Simulation summary

Calculations on a near-interface V_O at Si(001)/SiO2, interface model 3 (5.7 Å into the amorphous SiO2 from interface 1, total charge 0, reaction: Si-Si + a free H atom → Si• + H-Si, or a bridge of H) with r²SCAN+rVV10 (remark: one path at one site in one model; the start is hardly a minimum; not checked against measurements) yield a ΔE‡ (forward) of 0.01 eV and a reaction energy of -1.69 eV.
Calculations on a regular Hf-O bond near the interface of HfSiO4 on Si(001) (1.4 Å into the amorphous HfSiO4 from interface 1, the upper (001) face of Si against HfSiO4, total charge 0, reaction: Hf-O + H2O → Hf-OH + H-O) with HSE (remark: one path at one site in one model; the bonds that change differ from those named; not checked against measurements) yield a ΔE‡ (forward) of 1.64 eV, a back-reaction barrier, E_b,rev of 0.49 eV and a reaction energy of 1.15 eV.
Calculations on a Si dangling bond back-bonded to three C atoms near the interface of SiO2 on the polar (0001) and (000-1) faces of 4H-SiC (0.8 Å into the 4H-SiC from interface 1, the Si face, (0001), of 4H-SiC against SiO2, total charge 0, reaction: among the atoms of Si-H + H2S, a step that breaks Si-H and S-H and forms Si-H, Si-S and O-H) with RPBE (remark: one path at one site in one model; a more direct path may be much lower; not checked against measurements) yield a ΔE‡ (forward) of 1.22 eV and a back-reaction barrier, E_b,rev of 0.45 eV.